First-principles data

Crystal & Symmetry & Functional & Remark & Result \\
\hline
GaZnNiLa & R3m, No. 160 & PBEsol+DMFT & - & computed bandgap 0.0 eV \\
AlCuI$_4$ & I-4, No. 82 & DFT (LDA) & - & harmonic average of the effective mass of holes over crystal directions 0.706 m_e \\
FeNaO$_6$I & P312, No. 149 & DFT-HSE06 & - & volume 12 Å³ per atom \\
CuSiPS & R3m, No. 160 & PET-OMAD-S (machine-learned potential) & without LO-TO splitting & ω$_{max}$(Γ) 553 cm-1 \\